Simulation summary

- In2S3 bilayer (α-In2Se3 type) with the upper layer fourfold side down on the lower layer fourfold side up, sliding from AcBbA BcCaB to AcBbA CaAbC, -4% equibiaxial strain, bottom-up stacking notation, uppercase anions: LDA (remark: not checked against measurements) 2D elastic constant C11 of one layer 104.7 N/m, 2D elastic constant C12 of one layer 46.0 N/m